DFT results

crystal & space group & theory & hole polaron effective mass [m_0] \\
\hline
CdSiSb2 & I-42d & r2SCAN+rVV10 and r2SCAN & 0.13 \\
BaSrZnS$_3$ & Pnma, orthorhombic & r2SCAN+rVV10 and r2SCAN & 2.3 \\
CdZn$_2$Te$_3$ & Cc, monoclinic & r2SCAN+rVV10 and r2SCAN & 0.57 \\
Y2SnTe4 & C2/m & r2SCAN+rVV10 and r2SCAN & 0.85 \\
CaInAlS$_4$ & Cmcm, orthorhombic & r²SCAN & 4.9 \\
ZnInAlTeSe$_3$ & P1, triclinic & r2SCAN+rVV10 and r2SCAN & 0.47 \\
LaBiO2Se & P21/m & r²SCAN & 3.2 \\
Sr$_3$CaSb$_2$S & Immm, orthorhombic & r2SCAN+rVV10 and r2SCAN & 1.0 \\
Sn4TeS3 & Pm & r2SCAN+rVV10 and r2SCAN & 0.60 \\
Cd$_3$BeO$_4$ & Pmn2$_1$, orthorhombic & r²SCAN & 2.5 \\
Cd$_2$ZnTe$_3$ & Cc, monoclinic & r2SCAN+rVV10 and r2SCAN & 0.61 \\
cervantite (SbO$_2$) & - & r²SCAN & 8.8 \\
Cu2MgSSiTe3 & Cm & r2SCAN+rVV10 and r2SCAN & 0.54 \\
HfZrSi$_2$O$_8$ & I$\bar{4}$m2, tetragonal & r²SCAN & 8.4 \\